Simulation summary

| formula | system | theory | remark | result |
|---|---|---|---|---|
| gaseous NiCl2(tmeda) | name: dichloro(tetramethylethylenediamine)nickel | PBE0-D3(BJ)//ωB97X-D3(BJ) | not checked against measurements; a ground state's spin is unsure | ionization energy (adiabatic) 8.07 eV |
| gaseous PH2(NiPr2) | name: (diisopropylamino)phosphine | r2SCAN-D4//ωB97X-D3(BJ) | not checked against measurements; the ion is at best metastable | ionization energy (adiabatic) 7.15 eV |
| gaseous Co(CO)2(NO)(NH3) | name: amminedicarbonyl(nitrosyl)cobalt | ωB97M-V//ωB97X-D3(BJ) | not checked against measurements; unsure, as CCSD(T) disagrees; spin-contaminated | ionization energy (adiabatic) 6.61 eV; anion VDE (anion is a weakly bound complex of fragments) 2.18 eV |
| gaseous V(NtBu)Cl3 | name: (tert-butylimido)trichlorovanadium | ωB97M-V//ωB97X-D3(BJ) | not checked against measurements; the ion is at best metastable | ionization energy (adiabatic) 9.71 eV |
| gaseous CrO2Et2 | name: diethyldioxochromium | PBE0-D3(BJ)//ωB97X-D3(BJ) | not checked against measurements | adiabatic ionisation potential (AIP) for forming the rearranged cation 7.66 eV; EA_vert 1.99 eV; adiabatic EA 2.55 eV; vertical detachment energy (VDE) of the anion 2.97 eV |
| gaseous TaF4(NiPr2) | name: (diisopropylamido)tetrafluorotantalum | PBE0-D3(BJ)//ωB97X-D3(BJ) | not checked against measurements; the ion is at best metastable | ionization energy (adiabatic) 8.28 eV |
| gaseous Fe(acac)3 | name: tris(acetylacetonato)iron | PBE0-D3(BJ)//ωB97X-D3(BJ) | not checked against measurements; a ground state's spin is unsure | ionization energy (adiabatic) 7.46 eV |
| gaseous Cu(MeCp)2 | name: bis(methylcyclopentadienyl)copper | ωB97M-V//ωB97X-D3(BJ) | not checked against measurements; a ground state's spin is unsure | ionization energy (adiabatic) 6.57 eV |